compound  system  theory  remark  result
bare Ru(0001)  reaction RuO4 → RuO3* + O* at a full inhibitor layer of ethanethiol (bound by EtSH → C2H5S* + ½ H2; 6.3 per nm²), less one molecule per cell,, 1.57 nm² cell  r²SCAN+rVV10  an unconfirmed saddle; the inhibitors move aside, over an unknown barrier  shorter of the two reacting Ru-O distances at the TS 1.86 Å; reacting Ru-O distance at the transition state (longer of two) 2.70 Å; reacting Ru···Ru separation at the saddle point 3.02 Å
amorphous Si3N4 with 4.3 NH2 and 4.3 NH per nm²  reaction [C4H11O3Si]* + Ru(tmm)(CO)3 → [C4H11O3Si]Ru(tmm)(CO)2* + CO (Ru(tmm)(CO)3 = tricarbonyl(trimethylenemethane)ruthenium) at a full inhibitor layer of butyltrihydroxysilane (bound by Si(nBu)(OH)3 + NH2* → SiC4H11O3* + NH3; 3.4 per nm²), less one molecule per cell,, 1.16 nm² cell  r²SCAN+rVV10  one patch of a glass that a learned potential made; the reference layer relaxed to a lower form; the slab has a lower form  reacting Ru-O distance at the transition state 2.73 Å; reacting Ru-C distance at the transition state 2.79 Å